Computed values

Boltzmann equation in r2SCAN run on tetragonal AgCuZnGeTe4 [I-4] finished: coherence fraction κ_C/(κ_P + κ_C) at room temperature from r2SCAN BTE calculations = 2.35 %, r2SCAN BTE mode-averaged phonon linewidth normalized by frequency at room temperature = 2.06 %
Boltzmann equation in r2SCAN run on orthorhombic ordered MgSe0.8S0.2 [Immm] finished: coherence fraction κ_C/(κ_P + κ_C) at room temperature from r2SCAN BTE calculations = 6.35 %, anisotropy factor κ_lat(max)/κ_lat(min) at room temperature from the BTE with the r2SCAN meta-GGA = 1.23, smallest principal value of the lattice thermal conductivity tensor at room temperature from the Boltzmann transport equation with r²SCAN = 5.13 W/(m K), r2SCAN BTE mode-averaged phonon linewidth normalized by frequency at room temperature = 3.23 %, average lattice thermal conductivity at room temperature (r2SCAN) = 5.69 W/(m K)
Boltzmann equation in r2SCAN run on tetragonal beryllium gallium aluminum telluride (BeGaAlTe4) [I-4] finished: coherence fraction κ_C/(κ_P + κ_C) at room temperature from r2SCAN BTE calculations = 0.41 %, anisotropy factor κ_lat(max)/κ_lat(min) at room temperature from the BTE with the r2SCAN meta-GGA = 1.06, smallest principal value of the lattice thermal conductivity tensor at room temperature from the Boltzmann transport equation with r²SCAN = 8.28 W/(m K), mode-averaged phonon linewidth normalized by frequency at room temperature with the r2SCAN meta-GGA = 0.6 %, average lattice thermal conductivity at room temperature (r2SCAN) = 8.44 W/(m K)
Boltzmann equation in r2SCAN run on monoclinic NaGaSi2O6 [C2/c] finished: coherence fraction κ_C/(κ_P + κ_C) at room temperature from r2SCAN BTE calculations = 7.46 %, anisotropy factor κ_lat(max)/κ_lat(min) at room temperature from the BTE with the r2SCAN meta-GGA = 1.66, smallest principal value of the lattice thermal conductivity tensor at room temperature from the Boltzmann transport equation with r²SCAN = 5.59 W/(m K), r2SCAN BTE mode-averaged phonon linewidth normalized by frequency at room temperature = 1.68 %, average lattice thermal conductivity at room temperature (r2SCAN) = 6.94 W/(m K)
Boltzmann equation in r2SCAN run on trigonal cadmium zirconium nitride (CdZrN2) [P3m1] finished: coherence fraction κ_C/(κ_P + κ_C) at room temperature from r2SCAN BTE calculations = 3.15 %, anisotropy factor κ_lat(max)/κ_lat(min) at room temperature from the BTE with the r2SCAN meta-GGA = 1.46, smallest principal value of the lattice thermal conductivity tensor at room temperature from the Boltzmann transport equation with r²SCAN = 5.31 W/(m K), r2SCAN BTE mode-averaged phonon linewidth normalized by frequency at room temperature = 3.41 %, average lattice thermal conductivity at room temperature (r2SCAN) = 6.94 W/(m K)
Boltzmann equation in r2SCAN+rVV10 run on orthorhombic radium strontium magnesium phosphide (RaSrMgP2) [Cmc2_1] finished: coherence fraction κ_C/(κ_P + κ_C) at room temperature from r2SCAN BTE calculations = 4.92 %, anisotropy factor κ_lat(max)/κ_lat(min) at room temperature from the BTE with the r2SCAN meta-GGA = 2.72, smallest principal value of the lattice thermal conductivity tensor at room temperature from the Boltzmann transport equation with r²SCAN = 1.16 W/(m K), r2SCAN BTE mode-averaged phonon linewidth normalized by frequency at room temperature = 2.00 %, average lattice thermal conductivity at room temperature (r2SCAN+rVV10) = 2.15 W/(m K)
Boltzmann equation in r2SCAN+rVV10 run on trigonal MoTeS [P-3m1] finished: coherence fraction κ_C/(κ_P + κ_C) at room temperature from r2SCAN BTE calculations = 0.14 %, anisotropy factor κ_lat(max)/κ_lat(min) at room temperature from the BTE with the r2SCAN meta-GGA = 42.86, smallest principal value of the lattice thermal conductivity tensor at room temperature from the Boltzmann transport equation with r²SCAN = 0.89 W/(m K), r2SCAN BTE mode-averaged phonon linewidth normalized by frequency at room temperature = 0.35 %, r2SCAN BTE lattice thermal conductivity at room temperature, averaged over x, y and z = 25.70 W/(m K)
Boltzmann equation in r2SCAN run on tetragonal La2GeH2 [I4/mmm] finished: coherence fraction κ_C/(κ_P + κ_C) at room temperature from r2SCAN BTE calculations = 2.91 %, r2SCAN BTE mode-averaged phonon linewidth normalized by frequency at room temperature = 2.36 %
Boltzmann equation in r2SCAN run on Cd5Te4S [R3m] finished: coherence fraction κ_C/(κ_P + κ_C) at room temperature from r2SCAN BTE calculations = 3.00 %, anisotropy factor κ_lat(max)/κ_lat(min) at room temperature from the BTE with the r2SCAN meta-GGA = 1.04, smallest principal value of the lattice thermal conductivity tensor at room temperature from the Boltzmann transport equation with r²SCAN = 3.51 W/(m K), r2SCAN BTE mode-averaged phonon linewidth normalized by frequency at room temperature = 3.10 %, average lattice thermal conductivity at room temperature (r2SCAN) = 3.6 W/(m K)
Boltzmann equation in r2SCAN+rVV10 run on monoclinic Al2Si2O7 [C2/c] finished: coherence fraction κ_C/(κ_P + κ_C) at room temperature from r2SCAN BTE calculations = 2.51 %, anisotropy factor κ_lat(max)/κ_lat(min) at room temperature from the BTE with the r2SCAN meta-GGA = 1.17, smallest principal value of the lattice thermal conductivity tensor at room temperature from the Boltzmann transport equation with r²SCAN = 20.61 W/(m K), r2SCAN BTE mode-averaged phonon linewidth normalized by frequency at room temperature = 0.74 %, r2SCAN BTE lattice thermal conductivity at room temperature, averaged over x, y and z = 21.79 W/(m K), average lattice thermal conductivity at room temperature for a grain size of 20 nm (r2SCAN+rVV10) = 6.15 W/(m K)
Boltzmann equation in r2SCAN run on kesterite Ag2ZnSnTe4 finished: coherence fraction κ_C/(κ_P + κ_C) at room temperature from r2SCAN BTE calculations = 4.71 %, anisotropy factor κ_lat(max)/κ_lat(min) at room temperature from the BTE with the r2SCAN meta-GGA = 1.02, smallest principal value of the lattice thermal conductivity tensor at room temperature from the Boltzmann transport equation with r²SCAN = 1.66 W/(m K), mode-averaged phonon linewidth normalized by frequency at room temperature with the r2SCAN meta-GGA = 3.9 %, average lattice thermal conductivity at room temperature (r2SCAN) = 1.69 W/(m K)
Boltzmann equation in r2SCAN run on monoclinic AgAlTeS [Cc] finished: coherence fraction κ_C/(κ_P + κ_C) at room temperature from r2SCAN BTE calculations = 7.26 %, anisotropy factor κ_lat(max)/κ_lat(min) at room temperature from the BTE with the r2SCAN meta-GGA = 1.42, smallest principal value of the lattice thermal conductivity tensor at room temperature from the Boltzmann transport equation with r²SCAN = 0.97 W/(m K), r2SCAN BTE mode-averaged phonon linewidth normalized by frequency at room temperature = 3.67 %, average lattice thermal conductivity at room temperature (r2SCAN) = 1.15 W/(m K)
Boltzmann equation in r2SCAN+rVV10 run on orthorhombic ordered GeSe0.5S0.5 [Pmc2_1] finished: coherence fraction κ_C/(κ_P + κ_C) at room temperature from r2SCAN BTE calculations = 2.94 %, anisotropy factor κ_lat(max)/κ_lat(min) at room temperature from the BTE with the r2SCAN meta-GGA = 6.00, smallest principal value of the lattice thermal conductivity tensor at room temperature from the Boltzmann transport equation with r²SCAN = 1.59 W/(m K), r2SCAN BTE mode-averaged phonon linewidth normalized by frequency at room temperature = 1.22 %, r2SCAN BTE lattice thermal conductivity at room temperature, averaged over x, y and z = 4.83 W/(m K)
Boltzmann equation in r2SCAN+rVV10 run on cubic ordered Mg0.75Hg0.25Te [P-43m] finished: coherence fraction κ_C/(κ_P + κ_C) at room temperature from r2SCAN BTE calculations = 3.82 %, anisotropy factor κ_lat(max)/κ_lat(min) at room temperature from the BTE with the r2SCAN meta-GGA = 1.00, smallest principal value of the lattice thermal conductivity tensor at room temperature from the Boltzmann transport equation with r²SCAN = 2.26 W/(m K), r2SCAN BTE mode-averaged phonon linewidth normalized by frequency at room temperature = 1.89 %, r2SCAN BTE lattice thermal conductivity at room temperature, averaged over x, y and z = 2.26 W/(m K)
Boltzmann equation in r2SCAN run on tetragonal AgAl3As2Te2 [P-4m2] finished: coherence fraction κ_C/(κ_P + κ_C) at room temperature from r2SCAN BTE calculations = 3.00 %, anisotropy factor κ_lat(max)/κ_lat(min) at room temperature from the BTE with the r2SCAN meta-GGA = 3.06, lattice thermal conductivity along the least conductive direction at room temperature (r2SCAN) = 1.00 W/(m K), r2SCAN BTE mode-averaged phonon linewidth normalized by frequency at room temperature = 1.90 %, r2SCAN BTE lattice thermal conductivity at room temperature, averaged over x, y and z = 2.93 W/(m K)
Boltzmann equation in r2SCAN+rVV10 run on cubic ordered GaSb0.25As0.75 [P-43m] finished: coherence fraction κ_C/(κ_P + κ_C) at room temperature from r2SCAN BTE calculations = 0.62 %, anisotropy factor κ_lat(max)/κ_lat(min) at room temperature from the BTE with the r2SCAN meta-GGA = 1.00, smallest principal value of the lattice thermal conductivity tensor at room temperature from the Boltzmann transport equation with r²SCAN = 28.70 W/(m K), r2SCAN BTE mode-averaged phonon linewidth normalized by frequency at room temperature = 0.58 %, average lattice thermal conductivity at room temperature (r2SCAN+rVV10) = 28.7 W/(m K)